## gallium vacancy near the interface of Al2SiO5 with the (0001) surface of GaN, interface 2: N-polar GaN(000-1) against Al2SiO5, site 4.1 Å into GaN with 4 N neighbours
r2SCAN meta-GGA results
remark: one site in one model; one charge is only metastable; the defect moves or rebonds away from this site; includes a wider rearrangement of the stack; not converged with the cell's size; an unsure charge correction; the same calculation in HSE06 missed its lab check
energy of the +4/+3 transition level relative to the valence-band edge of GaN: -0.05 eV